{"formula": "amorphous oxide with a metal composition of In:Ga:Zn = 3:2:1", "case": "In atom (bonded to 6 O; 3.78 Å from the defect) at interstitial H (charge +1; as a hydroxyl; nearest metals In at 2.5 Å, Zn at 2.5 Å, Zn at 2.8 Å, In at 2.9 Å and In at 3.0 Å)", "xc": "r²SCAN", "remark": "not checked against measurements; a learned potential made the glass; without the cell's charged background, about 0.2 eV higher per unit of positive charge; with the core hole its sign may differ", "initial-state In 1s binding-energy shift (relative to its element's mean in the defect-free film) [eV]": 0.30, "initial-state In 1s binding-energy shift (relative to the same atom without the defect) [eV]": 0.01}